First-principles data

Calculations on a surface Ga atom (bonded to 3 N, and to Cl of the adsorbate; 0.1 Å below the adsorbate-free surface's top heavy atom; Ga-N 1.84 to 1.95 Å, Ga-adsorbate Cl 2.34 Å; one of 2 alike) beside intact adsorbed TaCl5 on pristine GaN(10-10) (coverage 1.01 per nm²) with PBEsol ΔSCF on r2SCAN+rVV10 geometries (remark: its lab check passed, but had no case like this; partly dissociated, with a bond stretched by over 18%) yield a core-level Ga 2p3/2 binding-energy shift (relative to the substrate's own line) of 0.24 eV.
Calculations on gaseous SiH2BrN(CH3)2 with ωB97X-D3(BJ) yield a dipole moment of 2.33 D.
Calculations on a C atom (bonded to 2 H and 2 C; one of 2 alike) of intact adsorbed butanal on hydroxylated anatase TiO2(001), with 4.7 terminal OH per nm² (coverage 0.78 per nm²) with r2SCAN on r2SCAN+rVV10 geometries (remark: the real surface's full reconstruction is left out; at best metastable, as a reacted form is lower; a bond of the surface opens) yield a Bader charge of C (ground state) of 0.02 e, a Bader charge of C (with the core hole, counting its charge) of -1.07 e and an adsorbate's gain of Bader electrons with the core hole (which overstates the charge transfer) of 0.15.
Calculations on an O atom (neighbours Ga at 1.91 Å (which has 5 O), Zn at 2.01 Å (5 O), Zn at 2.06 Å (4 O), Zn at 2.07 Å (4 O); 2.72 Å from the defect) at an O vacancy (charge 0; the missing O was bonded to 2 Ga and 1 Zn; nearest metals Ga at 1.5 Å, Ga at 1.6 Å, Zn at 2.3 Å, Zn at 3.3 Å and Ga at 3.6 Å) in a-Ga-Zn-O (cation ratio Ga:Zn = 1:1) with HSE06 ΔSCF on r2SCAN geometries (remark: not checked against measurements; a learned potential made the glass) yield a core-level O 1s binding-energy shift (relative to its element's mean in the defect-free film) of -0.47 eV.
Calculations on an Hf atom inserted into amorphous W39Si23N38 (relaxed from the largest voids, mean over sites) with r²SCAN (remark: this method missed its lab check; a learned potential made the glass; the glass settled further at some sites; other atoms move most in some hops; some hops don't start from their lowest state; single hops understate the barrier to diffusion) yield a barrier of the easiest single hop of 2.00 eV.
With rev-vdW-DF2, we obtain for an ordered monolayer of the thiol C12H26S (R-SH → RS* + H*, R = dodecyl, H* on a surface anion) on clean h-La2O3(0001) surface (3.74 molecules per nm², 2 per cell) (remark: this kind of calculation missed its lab check; includes a rearrangement of the surface) a monolayer thickness (from the uncoated surface's top atom to the molecules', not counting H) of 12.4 Å.
With HSE06 on r2SCAN geometries, we obtain for an O atom (bonded to 3 Ga; 2.62 Å from the defect) at interstitial H (charge -1; as a hydroxyl; nearest metals Ga at 2.4 Å, Ga at 2.6 Å, In at 2.6 Å, Ga at 2.7 Å and In at 3.0 Å) in amorphous In-Ga oxide (In:Ga = 1:2) (remark: such values missed their lab check; a learned potential made the glass; metals trap two of the electrons, and in HSE06 such forms are almost never as stable as charge +1) a quadrupole coupling C_Q of ¹⁷O of 6.66 MHz.
With r2SCAN+rVV10, we obtain for InMe3 adsorbed on AlN(10-10), with one F on each top Al and one H on each top N (coverage 1.08 per nm², intact) (remark: not checked against measurements) an adsorption energy (negative if bound) of -0.80 eV.
With r²SCAN, we obtain for an In atom (with a share of the trapped electrons; neighbours O at 2.09, 2.14, 2.21 and 2.22 Å; nearest metal In at 3.16 Å; 4.34 Å from the defect) at interstitial H (charge -1; as a hydroxyl; nearest metals In at 2.5 Å, In at 2.7 Å, In at 2.8 Å, In at 2.9 Å and In at 2.9 Å) in a-In2O3 (remark: a learned potential made the glass; it may ionize in a larger cell; metals trap two of the electrons, and in HSE06 such forms are almost never as stable as charge +1; includes a lasting rearrangement of the glass) a gain of s electrons in the atom's sphere (relative to the same atom without the defect) of 0.09.
Calculations on Ta on Ga's site in Ga7AlAs8 [F-43m] (an ordered alloy, on the 4a site with 4 As neighbours at a mean 2.46 Å) with HSE06 yield a lowest stable charge of 0.00 e.
With HSE06, we obtain for a P vacancy with added H near the interface of pseudomorphic In0.5Ga0.5As on InP(001) (2.3 Å into the InP from interface 1) (remark: one site in one model; this method missed its lab check) a transition level above valence band of In0.5Ga0.5As (+2/0) of 0.27 eV.
Calculations on an O vacancy with added N near the interface of amorphous HfO2 on amorphous InGa3Zn2O8 (1.4 Å into the amorphous InGa3Zn2O8 from interface 1) with HSE06 (remark: one site in one model) yield a net spin moment (charge state +2) of 1 μB, a length of the N atom's shortest bond, to O (charge state +2) of 1.335 Å, an intrinsic atomic orbital (IAO) charge of the N atom (charge state +2) of -0.67 e and a largest Hirshfeld spin of one atom, on N (charge state +2) of 0.62 μB.